monoclinic MgPbS₂ in C2/m, #12, (100)-oriented surface, 14.0 Å thick layer by DFT-HSE06 => VBM depth below vacuum 4.64 eV
monoclinic Ca₂Ge₃O₈ in C2/m, #12 by SevenNet-l3i5 (machine-learned potential) => average volume per atom 12.1 Å³/atom
monoclinic AcLaTl₂Te₂Se₂ in P2/m, #10 by DFT-r2SCAN => bulk modulus K 31 GPa
AuSn3Sb in P21/c, (001) surface, 12.0 Å film by DFT-HSE06 => DOS within ~0.2 eV of E_F 0.364 states/eV per atom
rhombohedral NbPo₂H in R3m, #160, isolated sheet, 2 monolayers by HISS => computed E_gap 1.44 eV
Zr2RuZn in P4/mmm, (110) surface, 4.6 Å film by DFT-r2SCAN => surface energy σ 1.76 J m-2
monoclinic Bi₃SbSeTe₅ in Cm, #8, neutral Bi vacancy defect (site 1 of 3), periodic cell with 30 atoms by DFT (LDA) (remark: doubtful) => total spin moment m_s of the cell 0.000 μB, maximum local spin moment 0.000 μB
orthorhombic Pt₃Si in Pnma, #62, Sb substitutional on Si, 1-in-8 replacement by r2SCAN+rVV10+SOC (remark: doubtful: it includes the strain energy of another functional's geometry) => substitution energy 2.09 eV
orthorhombic YbNiGa in Pnma, #62, (001)-oriented surface, 3.7 Å thick layer by SOGGA => DOS within ~0.2 eV of E_F 0.676 states/eV per atom
B20 ruthenium monosilicide, Ti substitutional on Ru, 1-in-16 replacement by DFT-PBEsol (remark: doubtful) => total spin moment m_s of the cell 0.095 μB, maximum local spin moment 0.019 μB
UO3 in P212121, (100) surface, 7.8 Å film by DFT-PBEsol => electron affinity χ 5.70 eV
hexagonal SrNi₃Ge₂ in P6₃/mmc, #194, (10-10)-oriented surface, 6.9 Å thick layer by DFT-HSE06 => computed E_gap 0.00 eV
SbSe2, Sn substituting for Sb in a sheet, 1 in 12 by DFT-r2SCAN => lattice constant a 3.862 Å, vertical distance between the top and bottom atoms 3.314 Å, mean dopant–neighbour distance over the 6 closest atoms 2.712 Å, areal strain based on area per atom 0.028 %
monoclinic Sn₂GeSi₃N₈ in Cc, #9 by r2SCAN+D3(BJ) (remark: doubtful: it includes the strain energy of another functional's geometry) => ΔE_f -0.61 eV per atom
tetragonal CaIrAl₆ in P4/mmm, #123 by DFT (LDA) => computed E_gap 0.00 eV
Hf2Ni2AlSb in Fdd2, Sc substituting for Hf, 1 in 8 by DFT-r2SCAN => substitution energy 0.21 eV